We ran r2SCAN on kesterite-type Cu₂ZnSiS₄ and found that its E_f is -0.68 eV atom⁻¹. When Au₈Ga (space group #71) is calculated with r2SCAN, the E_f is -0.02 eV atom⁻¹.